Q: What does DFT-PBEsol give for PtPd2Ni6 [C2/m]?
A: The mean distance d_avg of the 12 nearest atoms from the Ni site is 2.562 Å.

Task: estimate the DFT-r2SCAN result for Mn2Au4Ni3 [C2/m].
Answer: mean distance d_avg of the 12 nearest atoms from the Ni site 2.727 Å

Task: estimate the DFT-PBEsol result for Ni2In [C2/m].
Answer: mean distance d_avg of the 12 nearest atoms from the Ni site 2.669 Å

Q: What does DFT-PBEsol give for Ni2Pd8Ga [C2/m]?
A: The mean distance d_avg of the 12 nearest atoms from the Ni site is 2.664 Å.